crystal & space group & system & functional & result \\
\hline
rhombohedral PdCoSi4 & R-3m, No. 166 & at 10 GPa & revTPSS & computed band-gap energy 0.00 eV \\
monoclinic InScSi2O7 & C2, No. 5 & - & PBE & volume 12.1 Å^3/atom \\